First-principles data

## monoclinic HfO2, W-Ca pair (W_{Hf}–Ca_{Hf}), charge -1, spin 1/2, about C1 symmetry, nucleus: W with 7 O at 1.90 to 2.22 Å, part of the defect and with the most spin
DFT-HSE06 results
remark: transition-metal guests' couplings missed their lab check; much of the isotropic part may be the PAW potential's error; the PAW potential made test molecules' isotropic parts too large; the orbital term is left out, and may be large; the isotropic part lacks core polarization; in a test radical the isotropic part was over 25% off the all-electron value
A_iso(¹⁸³W): -177 MHz